First-principles data

[GGA-PBEsol] AuAgCuPt₂Ba in Pma2, SL with (m, n) = (2, 2): formation energy per atom = -0.32 eV atom⁻¹